DFT results

originally bare (010) face of alpha-MoO3 after uptake of 3.1 HBr molecules per square nanometer, surface area of 1.29 nm² per cell; HSE06//r2SCAN+rVV10 (remark: a rebuilt layer, which a real surface needn't reach; the slab may be too thin); valence band maximum of the slab's upper half relative to vacuum: -7.20 eV; lowest empty level of the top half of the slab, measured from vacuum: -6.21 eV
diamond(100)-(2×1), with one H on each dimer atom, after adsorbing 2.0 O per nm², 1.01 nm² cell; HSE06//r2SCAN+rVV10 (remark: a rebuilt layer, which a real surface needn't reach; r2SCAN+rVV10 missed its lab check on level shifts); valence band maximum of the slab's upper half relative to vacuum: -5.21 eV; lowest empty level of the top half of the slab, measured from vacuum: -0.59 eV
(0001)-oriented GaN with OH (θ = 0.75) and H2O (θ = 0.25) preadsorbed on separate top Ga atoms, plus HCl adsorbed at an areal density of 7.6 × 10¹⁴ cm⁻², surface area of 1.05 nm² per cell; HSE06//r2SCAN+rVV10 (remark: a rebuilt layer, which a real surface needn't reach; the polar slab has an unscreened field; the starting surface has a lower form); valence band maximum of the slab's upper half relative to vacuum: -7.81 eV; lowest empty level of the top half of the slab, measured from vacuum: -4.15 eV
originally bare (1-102) face of alpha-Al2O3 after uptake of 8.2 HBr molecules per square nanometer, surface area of 1.22 nm² per cell; r2SCAN+rVV10 (remark: a rebuilt layer, which a real surface needn't reach); valence band maximum of the slab's upper half relative to vacuum: -7.51 eV; lowest empty level of the top half of the slab, measured from vacuum: -3.63 eV
initially unpassivated InP(110) with fluorine adsorbed to an areal density of 20.4 atoms/nm², surface area of 1.47 nm² per cell; HSE06//r2SCAN+rVV10 (remark: a rebuilt layer, which a real surface needn't reach; r2SCAN+rVV10 missed its lab check on level shifts); valence band maximum of the slab's upper half relative to vacuum: -7.28 eV; lowest empty level of the top half of the slab, measured from vacuum: -4.93 eV
a rearranged form of bare monoclinic ZrO2(001), after adsorbing 8.4 HCl per nm², 1.07 nm² cell; HSE06//r2SCAN+rVV10 (remark: a rebuilt layer, which a real surface needn't reach); valence band maximum of the slab's upper half relative to vacuum: -8.85 eV; lowest empty level of the top half of the slab, measured from vacuum: -4.12 eV
4H-SiC(11-20) with 7.5 HF nm⁻² adsorbed on the initially clean surface, surface area of 1.07 nm² per cell; r2SCAN+rVV10 (remark: this method missed its lab check on level shifts); valence band maximum of the slab's upper half relative to vacuum: -6.82 eV; lowest empty level of the top half of the slab, measured from vacuum: -3.36 eV
bare 2×2-reconstructed Si(111) containing adatoms and rest atoms, following chlorine adsorption to 3.9 × 10¹⁴ cm⁻², surface area of 1.53 nm² per cell; r2SCAN+rVV10 (remark: this method missed its lab check on level shifts); valence band maximum of the slab's upper half relative to vacuum: -5.65 eV; lowest empty level of the top half of the slab, measured from vacuum: -4.71 eV
clean hexagonal La2O3(0001) surface after substitution of 5.8 O nm⁻² by 2 Br each, surface area of 1.20 nm² per cell; r2SCAN+rVV10 (remark: a rebuilt layer, which a real surface needn't reach); valence band maximum of the slab's upper half relative to vacuum: -7.29 eV; lowest empty level of the top half of the slab, measured from vacuum: -2.98 eV
amorphous Si2N2O with 1.7 NH2, 3.4 OH and 3.4 NH per nm², after replacing 3.4 OH per nm² by Br, surface area of 1.18 nm² per cell; HSE06//r2SCAN+rVV10 (remark: one patch of a glass that a learned potential made; the starting surface has a lower form); valence band maximum of the slab's upper half relative to vacuum: -6.82 eV; lowest empty level of the top half of the slab, measured from vacuum: -1.03 eV
H/β-Si3N4(0001) (reconstructed, no other adsorbates, H coverage 4.0 nm⁻²), surface area of 1.50 nm² per cell; r2SCAN+rVV10; valence band maximum of the slab's upper half relative to vacuum: -5.49 eV; lowest empty level of the top half of the slab, measured from vacuum: -1.67 eV
rearranged OH-bearing amorphous InGaZnO4 surface at an adsorbed HCl coverage of 5.2 nm⁻², surface area of 1.16 nm² per cell; HSE06//r2SCAN+rVV10 (remark: a rebuilt layer, which a real surface needn't reach; one patch of a glass that a learned potential made); valence band maximum of the slab's upper half relative to vacuum: -8.18 eV; lowest empty level of the top half of the slab, measured from vacuum: -3.72 eV
α-quartz SiO2(10-10) with 7.6 vicinal silanols per nm², after adsorbing 6.1 HCl per nm², 1.31 nm² cell; r2SCAN+rVV10; valence band maximum of the slab's upper half relative to vacuum: -8.25 eV; lowest empty level of the top half of the slab, measured from vacuum: -2.08 eV
(0001)-oriented AlN with OH (θ = 0.75) and H2O (θ = 0.25) preadsorbed on separate top Al atoms, plus HCl adsorbed at an areal density of 6.0 × 10¹⁴ cm⁻², surface area of 1.00 nm² per cell; HSE06//r2SCAN+rVV10 (remark: a rebuilt layer, which a real surface needn't reach; the polar slab has an unscreened field; the starting surface has a lower form); valence band maximum of the slab's upper half relative to vacuum: -7.78 eV
initially bare monoclinic WO3(001), after replacing 0.9 O per nm² by 2 Cl each, 1.08 nm² cell; HSE06//r2SCAN+rVV10; valence band maximum of the slab's upper half relative to vacuum: -8.55 eV; lowest empty level of the top half of the slab, measured from vacuum: -6.59 eV
initially clean SrO-ended tetragonal SrTiO3(001) slab in which 5.0 O nm⁻² have each been replaced by 2 Br, surface area of 1.21 nm² per cell; r2SCAN+rVV10 (remark: a rebuilt layer, which a real surface needn't reach); valence band maximum of the slab's upper half relative to vacuum: -5.92 eV; lowest empty level of the top half of the slab, measured from vacuum: -3.38 eV